Crystal & Symmetry & Case & Functional & Remark & Result \\
\hline
Hf$_7$Rh$_6$ & #166 & in the Ta$_7$Rh$_6$ lattice & r²SCAN & - & DOS within ~0.4 eV of E$_F$ 0.686 states/eV per atom \\
ZrTaC$_2$ & #164 & - & r²SCAN & - & DOS within ~0.4 eV of E$_F$ 0.237 states/eV per atom; G$_{VRH}$ 206.3 GPa; Hill-averaged Young's modulus 497.2 GPa; C11 544.3 GPa; C12 140.6 GPa; C13 156.0 GPa \\
YNi$_4$Si$_6$ & #121 & in the YRu$_4$Si$_6$ lattice & MS0 & - & DOS within ~0.4 eV of E$_F$ 0.442 states/eV per atom \\
HfZrV$_6$Ge$_4$ & #38 & biaxially strained by +2.4% in the (001) plane, cell otherwise fixed & HSE06 & doubtful: the average over energy may be far from the value at the Fermi level itself, and can even change the other way & DOS within ~0.4 eV of E$_F$ 0.316 states/eV per atom \\
PdNi$_6$Au$_3$Sn$_2$ & #164 & - & SOGGA & - & DOS within ~0.4 eV of E$_F$ 0.816 states/eV per atom \\
CrPd9Ag2 & P4/mmm & spins alternating (001) planes & PBEsol & doubtful: the cell isn't fully relaxed & DOS within ~0.4 eV of E$_F$ 1.142 states/eV per atom; maximum atom-resolved spin moment 2.531 μB; E − E(FM start) 71.34 meV per Cr atom \\
Sn$_7$Ge$_4$Si & #156 & - & r²SCAN & - & DOS within ~0.4 eV of E$_F$ 0.094 states/eV per atom \\
Li$_2$MgNi$_3$H$_9$ & #164 & (0001)-plane biaxial strain: +3% & r²SCAN & - & DOS within ~0.4 eV of E$_F$ 0.139 states/eV per atom; total energy per atom referenced to zero strain 6.843 meV per atom; average in-plane stress (σ$_{xx}$ + σ$_{yy}$)/2 (tensile > 0) 5.365 GPa \\
WMo15 & Pm-3m & - & vdW-DF3-opt2 & - & DOS within ~0.4 eV of E$_F$ 0.654 states/eV per atom \\
YScZr$_6$Cu$_4$ & #25 & - & r²SCAN+D3(BJ)-ATM & - & DOS within ~0.4 eV of E$_F$ 0.893 states/eV per atom \\
Sn$_5$PbSe$_8$ & #12 & - & HSE06 & - & DOS within ~0.4 eV of E$_F$ 0.407 states/eV per atom \\
Ta$_{12}$AlSi$_5$C$_6$ & #189 & - & WC & - & DOS within ~0.4 eV of E$_F$ 0.359 states/eV per atom \\